Simulation summary

HfTa<sub>3</sub>Si<sub>2</sub> (#42), (110) surface plane, film thickness 6.6 Å
functional: AM05
density of states within about 0.2 eV of the Fermi level: 0.888 states/eV per atom

Sc5SnBi4 (I4/m), (001) surface, 8.9 Å film
functional: DFT (PBEsol)
density of states within about 0.2 eV of the Fermi level: 0.481 states/eV per atom

Ca<sub>2</sub>Rh<sub>2</sub>Sb (#15), (100) surface plane, film thickness 14.4 Å
functional: HSE06 hybrid DFT
density of states within about 0.2 eV of the Fermi level: 0.271 states/eV per atom

Nb<sub>2</sub>RhAl<sub>3</sub> (#194), (10-10) surface plane, film thickness 4.5 Å
functional: HSE06 hybrid DFT
density of states within about 0.2 eV of the Fermi level: 0.721 states/eV per atom

β-Nb<sub>2</sub>C, (11-20) surface plane, film thickness 8.1 Å
functional: r2SCAN+SOC
density of states within about 0.2 eV of the Fermi level: 0.665 states/eV per atom

VMo<sub>4</sub> (#166), (0001) surface plane, film thickness 17.9 Å
functional: DFT (PBEsol)
density of states within about 0.2 eV of the Fermi level: 0.752 states/eV per atom

SrMgAg<sub>2</sub>In<sub>2</sub> (#164), (10-10) surface plane, film thickness 12.3 Å
functional: r2SCAN meta-GGA
density of states within about 0.2 eV of the Fermi level: 0.510 states/eV per atom

Nb<sub>3</sub>Ni<sub>2</sub> (#139), (110) surface plane, film thickness 6.8 Å
functional: DFT (PBEsol)
density of states within about 0.2 eV of the Fermi level: 1.217 states/eV per atom

NbW<sub>6</sub>Mo<sub>5</sub> (#71), (001) surface plane, film thickness 6.7 Å
functional: DFT (PBEsol)
density of states within about 0.2 eV of the Fermi level: 0.960 states/eV per atom

V<sub>5</sub>Al<sub>4</sub> (#139), (110) surface plane, film thickness 12.2 Å
functional: HSE06 hybrid DFT
density of states within about 0.2 eV of the Fermi level: 0.455 states/eV per atom

La<sub>2</sub>Ir<sub>2</sub>Pt<sub>2</sub>P<sub>3</sub> (#119), (100) surface plane, film thickness 4.1 Å
functional: r2SCAN+SOC
density of states within about 0.2 eV of the Fermi level: 0.603 states/eV per atom

LaPt<sub>4</sub>CuGa<sub>2</sub> (#166)
functional: r2SCAN meta-GGA
density of states within about 0.2 eV of the Fermi level: 0.384 states/eV per atom

Ba<sub>3</sub>Au (#166), (11-20) surface plane, film thickness 9.2 Å
functional: DFT (PBEsol)
density of states within about 0.2 eV of the Fermi level: 1.502 states/eV per atom

TaRh<sub>2</sub>, thin film exposing the (001) face, thickness: approx. 12 Å
functional: HSE06 hybrid DFT
density of states within about 0.2 eV of the Fermi level: 0.358 states/eV per atom

Hf<sub>3</sub>TiP<sub>4</sub> (#156), (11-20) surface plane, film thickness 9.0 Å
functional: r2SCAN meta-GGA
density of states within about 0.2 eV of the Fermi level: 0.498 states/eV per atom

Hf2TiN2 (C2/m)
functional: DFT (PBEsol)
density of states within about 0.2 eV of the Fermi level: 0.439 states/eV per atom
shear modulus (Hill average): 127.1 GPa
Young's modulus (Hill average): 319.2 GPa
Poisson's ratio (Hill average): 0.256
longitudinal speed of sound in a polycrystal: 5.877 km/s
transverse speed of sound in a polycrystal: 3.366 km/s

TaW<sub>5</sub>Mo<sub>4</sub> (#123), (110) surface plane, film thickness 6.7 Å
functional: DFT (PBEsol)
density of states within about 0.2 eV of the Fermi level: 0.990 states/eV per atom

MgNi<sub>5</sub>, thin film exposing the (010) face, thickness ~11 Å, Au replacing the outermost Ni atoms
functional: HSE06 hybrid DFT
density of states within about 0.2 eV of the Fermi level: 0.319 states/eV per atom
spin polarisation near the Fermi level: -20.93 %
largest spin moment on one atom: 0.898 μB

Sr<sub>6</sub>MgAg (#139), (100) surface plane, film thickness 11.4 Å
functional: r2SCAN meta-GGA
remark: doubtful
density of states within about 0.2 eV of the Fermi level: 1.086 states/eV per atom

Y<sub>3</sub>NiIn<sub>5</sub> (#189)
functional: HSEsol
density of states within about 0.2 eV of the Fermi level: 0.255 states/eV per atom

Y<sub>2</sub>RhSn (#11), (010) surface plane, film thickness 3.9 Å
functional: optB88-vdW
density of states within about 0.2 eV of the Fermi level: 0.801 states/eV per atom

Fe<sub>3</sub>Pt<sub>2</sub>Pd (#10), (001) surface plane, film thickness 13.0 Å
functional: DFT (PBEsol)
density of states within about 0.2 eV of the Fermi level: 0.835 states/eV per atom
spin polarisation near the Fermi level: -53.61 %
largest spin moment on one atom: 2.993 μB

L12 Pd<sub>3</sub>Cu, (111) surface plane, film thickness 11.0 Å
functional: DFT (PBEsol)
density of states within about 0.2 eV of the Fermi level: 1.104 states/eV per atom

γ′-Ni<sub>3</sub>Al, (311) surface plane, film thickness 5.3 Å
functional: DFT-LDA
density of states within about 0.2 eV of the Fermi level: 1.178 states/eV per atom
spin polarisation near the Fermi level: -35.67 %
largest spin moment on one atom: 0.389 μB